With r2SCAN meta-GGA, we obtain for CmP5 (space group P21/m, monoclinic) a net magnetic moment of 0.00 μB per formula unit. Calculations on CmV(PO4)2 (space group C2, monoclinic) with r²SCAN+U yield a net magnetic moment of 0.00 μB per formula unit. With r²SCAN+rVV10, we obtain for KAgCmTe3 (space group Cmcm, orthorhombic) a net magnetic moment of 0.00 μB per formula unit. Calculations on MnCmO4 (space group I41/amd, tetragonal) with r²SCAN+U yield a net magnetic moment of 0.00 μB per formula unit. With r2SCAN meta-GGA, we obtain for CrCmO4Cl (space group C2/m) a net magnetic moment of 0.00 μB per formula unit. Calculations on KCuCm2Se4 (space group Cmcm, orthorhombic) with r²SCAN+rVV10 yield a net magnetic moment of 0.00 μB per formula unit. With r2SCAN meta-GGA, we obtain for BiCmRu2O7 (space group Imma) a net magnetic moment of 0.00 μB per formula unit and a spin polarization at EF of -35 %. Calculations on LiCmW2O8 (space group P-1) with r2SCAN meta-GGA yield a net magnetic moment of 0.00 μB per formula unit. Calculations on Bi3CmRu4O14 (space group R-3m, rhombohedral) with r2SCAN meta-GGA yield a net magnetic moment of 6.63 μB per formula unit, a magnetic polarization J of 0.28 T and a spin polarization at EF of 24 %. Calculations on Rb5CmO4 (space group Pmmn, orthorhombic) with r²SCAN+rVV10 yield a net magnetic moment of 0.00 μB per formula unit. With r2SCAN meta-GGA, we obtain for Am3CmZr4O14 (space group R-3m, rhombohedral) a net magnetic moment of 11 μB per formula unit and a magnetic polarization J of 0.42 T. With r2SCAN meta-GGA, we obtain for CmMnAsO (space group P4/nmm, tetragonal) a net magnetic moment of 0.00 μB per formula unit. With r²SCAN+U, we obtain for Ra2Cu2Cm2Ti2O11 (space group P4/mmm) a net magnetic moment of 0.00 μB per formula unit. Calculations on CrCmPoO6 (space group P-31c, trigonal) with r2SCAN meta-GGA yield a net magnetic moment of 0.00 μB per formula unit. Calculations on PuCm6O12 (space group R-3, rhombohedral) with r2SCAN meta-GGA yield a net magnetic moment of 44 μB per formula unit, a magnetic polarization J of 1.78 T and a spin polarization at EF of 100 %. With r2SCAN meta-GGA, we obtain for CdCm6Si2S14 (space group P3, trigonal) a net magnetic moment of 0.00 μB per formula unit.